DFT results

P21/c Hf$_{0.5}$Zr$_{0.5}$O$_2$ with 3.12% of the cations replaced by Ca, charge-balanced by O vacancies at 1.56% site concentration, epitaxially strained to the (001) plane of the polar phase at 0% biaxial strain, in its own lowest-energy orientation, single Zr$_{16}$Hf$_{15}$CaO$_{63}$ SQS | r2SCAN+rVV10 | average Born effective charge of Ca 2.54 e | average Born effective charge of Hf 5.15 e | average Born effective charge of Zr 5.23 e | average Born effective charge of O -2.59 e
atomic Br adsorbed on bare Co(0001), coverage 1.19 per nm² | rev-vdW-DF2 (remark: the same calculation in r2SCAN+rVV10 missed its lab check) | ΔE$_{ads}$ (negative means binding) -3.45 eV | E$_{ads}$ (vs. ½ Br$_2$) -2.21 eV
orthorhombic AgCa (Cmcm) | RPBE + Boltzmann transport (remark: the same calculation in r2SCAN missed its lab check) | electron mean free path λ along a at 295 K, from the ρλ product and the phonon-limited resistivity 13.6 nm | phonon-limited electron mean free path at 295 K along the b axis, calculated as ρλ divided by the phonon-limited resistivity 13.6 nm | electron mean free path λ along c at 295 K, from the ρλ product and the phonon-limited resistivity 15.6 nm | current-weighted electron MFP along a at 295 K 15.7 nm | electron mean free path along [010], weighted by contribution to the current, at 295 K 16.0 nm | current-weighted electron MFP along c at 295 K 16.8 nm
beta-Si3N4 (P63/m), Ca on Si's site, charge -2, no free-carrier scattering, 1e20 defects/cm³, averaged over directions | HSE06 (partly with r2SCAN force constants) + T-matrix and Boltzmann transport (remark: the same calculation in r2SCAN missed its lab check on dopants that give free carriers; the defect's scattering is probably a little low; this method makes the pure crystal's conductivity far too high) | lattice thermal conductivity κ$_L$ at 300 K for a boundary mean free path of 20 nm 15.4 W m⁻¹ K⁻¹ | lattice thermal conductivity κ$_L$ at 300 K for a boundary mean free path of 100 nm 25.4 W m⁻¹ K⁻¹ | lattice thermal conductivity κ$_L$ at 300 K for a boundary mean free path of 1000 nm 36.3 W m⁻¹ K⁻¹